compound, symmetry, case, theory, remark, volume [Å³ per atom]
Co2Cu4AgNi, Pmm2, -, PBEsol, -, 11.7
FeCo3Al4, P4/mmm, -, PBEsol, -, 11.3
Mn2Fe2Pt4Ni5, "Cm, No. 8", -, r2SCAN, -, 12.9
HfSeBr2, "R3m, No. 160", -, HSE06, -, 32.4
Fe3CoPtNi, "P4mm, No. 99", -, PBEsol, -, 11.9
SnPtS2Te2, "P2/m, No. 10", -2.4% isotropic strain within the (001) plane, LDA, -, 23.0
C2Si3, Imma, -, MEAM (force field), doubtful: it relaxed to a cell whose proportions differ from the given one's by over 8%, 12.7
NCl, "P-1, No. 2", -, rev-vdW-DF2, doubtful, 23.6